Within PET-OMat-S (machine-learned potential), Y₄Au₂ZnGa (space group R-3m) is found to have a formation energy of -0.68 eV/atom.
Within r2SCAN, Ga4AlAs3Sb2 (space group Imm2) (+0.75% biaxial strain in the (100) plane) is found to have a volume of 25.4 Å³/atom.